Simulation summary

When Ga3NSb2 (I-4m2) is calculated with DFT-LDA, the DOS within ~0.2 eV of EF is 0.314 states/eV per atom.
We ran HSE06 hybrid DFT on VRu2Zn (P4/mmm) (at 4 GPa) and found that its DOS within ~0.2 eV of EF is 0.456 states/eV per atom and its avg. Fermi velocity vF is 4.790 10⁵ m/s.
When CrMoN (P4/nmm) is calculated with LDA (VWN), the DOS within ~0.2 eV of EF is 0.554 states/eV per atom.
We ran r²SCAN+SOC on SrCa2Cu (P4mm) (on the lattice of SrCa2Au) and found that its DOS within ~0.2 eV of EF is 0.913 states/eV per atom and its avg. Fermi velocity vF is 3.559 10⁵ m/s.
When tantalum(II) oxide (TaO) (P4/nmm) (uniaxial [001] strain of -1.2%) is calculated with HSE06 hybrid DFT, the DOS within ~0.2 eV of EF is 0.537 states/eV per atom and the avg. Fermi velocity vF is 4.651 10⁵ m/s.
We ran HSE06 hybrid DFT on HgAt (F-43m) (same cell size and shape as AgAt) and found that its DOS within ~0.2 eV of EF is 0.487 states/eV per atom and its avg. Fermi velocity vF is 5.987 10⁵ m/s.
We ran vdW-DF2 on Pt3SrSi2 (P6/mmm) (remark: doubtful) and found that its DOS within ~0.2 eV of EF is 0.555 states/eV per atom.
We ran r2SCAN meta-GGA on ZnY2Mg (P4/mmm) and found that its DOS within ~0.2 eV of EF is 0.954 states/eV per atom, its avg. Fermi velocity vF is 2.389 10⁵ m/s, its direction-averaged Drude plasma frequency is 2.983 eV, its in-plane Drude plasma frequency is 2.693 eV, its c-axis Drude plasma frequency is 3.492 eV and its ⟨ρλ⟩ (orientational average) is 16.52 10⁻¹⁶ Ω m².
When Pd2B (C2/m) (same cell size and shape as Ni2B) is calculated with HSE06 hybrid DFT, the DOS within ~0.2 eV of EF is 0.187 states/eV per atom.
When Be2Cu (Fd-3m) is calculated with r2SCAN meta-GGA, the DOS within ~0.2 eV of EF is 0.145 states/eV per atom, the direction-averaged Drude plasma frequency is 5.853 eV and the ⟨ρλ⟩ (orientational average) is 13.51 10⁻¹⁶ Ω m².
When Fe2CoGe (P4/mmm) (+1% biaxial strain in the (100) plane) is calculated with optB88-vdW, the DOS within ~0.2 eV of EF is 0.947 states/eV per atom, the avg. Fermi velocity vF is 1.860 10⁵ m/s, the electron spin polarization in an energy window around EF is -69.93 % and the largest single-site spin moment (m_max) is 2.355 μ_B.
When MnSF (P3m1) is calculated with r²SCAN+rVV10 (remark: not the ground state), the DOS within ~0.2 eV of EF is 0.387 states/eV per atom, the avg. Fermi velocity vF is 2.510 10⁵ m/s, the electron spin polarization in an energy window around EF is 100 % and the largest single-site spin moment (m_max) is 3.896 μ_B.